amorphous InGaZnO4 cooled from the melt at 270 K/ps, In atom (bonded to 6 O; 3.93 Å from the defect) at an O vacancy (charge 0; the missing O was bonded to 2 In and 2 Zn; nearest metals Zn at 1.7 Å, In at 1.9 Å, In at 2.1 Å, Zn at 2.6 Å and Zn at 3.2 Å); r2SCAN (remark: not checked against measurements; a learned potential made the glass; with the core hole its sign may differ); In 1s XPS binding energy shift (initial-state approximation) referenced to the mean of all In sites in the defect-free film: 0.48 eV; defect-induced initial-state shift in the In 1s binding energy of the same atom: -0.03 eV